gallium arsenide GaAs, gallium-on-arsenic antisite next to carbon substituting for arsenic, energetically preferred configuration in each charge state
functional: HSEsol
remark: the spin is unsure
relaxation volume (charge 0): -18.3 Å³
slope of the formation energy with tensile biaxial strain in the (001) plane (charge 0, minimum over orientations): 74 meV/%
slope of the formation energy with tensile biaxial strain in the (001) plane (charge 0, maximum over orientations): 132 meV/%
slope of the formation energy with tensile strain under uniaxial stress along [110] (charge 0, minimum over orientations): 2 meV/%
slope of the formation energy with tensile strain under uniaxial stress along [110] (charge 0, maximum over orientations): 89 meV/%